Computed values

1. La3Cu2Li4 (C2/m, monoclinic): r2SCAN+SOC (remark: doubtful: it includes the strain energy of another functional's geometry) formation energy 0.0 eV/atom
2. Ni7AuAl4 (Pm, monoclinic): rMS-RPBEl (remark: doubtful: it includes the strain energy of another functional's geometry) formation energy -0.5 eV/atom